Simulation summary

r²SCAN predicts that Rb2U3RuO12 (space group R-3m) has a net moment of 0.00 μB/atom.
r²SCAN gives TiCo6Ga (space group P4/mmm) a net moment of 0.92 μB/atom.
r²SCAN predicts that TiVN2 (space group P4/mmm) has a net moment of 0.00 μB/atom.
r2SCAN+U+rVV10 gives RbZnNiCl6 (space group C2) a net moment of 0.00 μB/atom.
r²SCAN predicts that CoPdZn2 (space group P4/mmm) has a net moment of 0.00 μB/atom.
r²SCAN gives MnFe2Ge3 (space group Cmmm) a net moment of 0.00 μB/atom.
r2SCAN+rVV10 gives VSe4 (space group C2/c) a net moment of 0.00 μB/atom.
r²SCAN predicts that CuV2Se4 (space group Fd-3m) has a net moment of 0.45 μB/atom.